Calculated properties

According to r²SCAN, the (11-22) surface plane of Ti2N (dititanium nitride) in P-31m has a workfunction of 3.3 eV. According to r²SCAN, Y2Co3Ga9 in Cmcm has a mass per unit volume of 7.56 g/cm3, a signed distance to the hull of all other phases (positive above) of -5 meV per atom, a crystal binding energy relative to isolated atoms of 3.88 eV per atom and an electronic DOS g(EF) of 0.35 per eV per atom. According to r²SCAN, MnRh5Zn6 in Immm has a shear modulus G of 75 GPa and a modulus of elasticity of 198 GPa. At the r²SCAN level, CsCl-type TiIr shows a magnetization M of 0.4 μ_B/atom.